First-principles data

4H-carborundum, Ptᵢ defect, 4H polytype, charge +1, spin 1/2, about C1 symmetry, nucleus: Pt with 3 C at 1.93 to 2.18 Å and 4 Si at 2.14 to 2.53 Å, part of the defect, 1.93 Å from the atom with the most spin by HSE06 (remark: transition-metal guests' couplings missed their lab check; much of the isotropic part may be the PAW potential's error; the orbital term is left out, and may be large) -> smallest-magnitude principal value of the ¹⁹⁵Pt hyperfine tensor -258 MHz, principal component of A(¹⁹⁵Pt) with the middle absolute value -386 MHz, largest-magnitude principal value of the ¹⁹⁵Pt hyperfine tensor -593 MHz, ¹⁹⁵Pt isotropic hyperfine coupling, core-polarization part -321 MHz
corundum (aluminium oxide), Ptᵢ defect, charge -1, spin 1/2, about C1 symmetry, nucleus: Pt with 3 O at 2.15 to 2.24 Å and 4 Al at 2.29 to 2.31 Å, part of the defect and with the most spin by HSE06 (remark: transition-metal guests' couplings missed their lab check; this charge is never the stable one) -> smallest-magnitude principal value of the ¹⁹⁵Pt hyperfine tensor 18620 MHz, principal component of A(¹⁹⁵Pt) with the middle absolute value 18642 MHz, largest-magnitude principal value of the ¹⁹⁵Pt hyperfine tensor 18902 MHz, ¹⁹⁵Pt isotropic hyperfine coupling, core-polarization part 74.7 MHz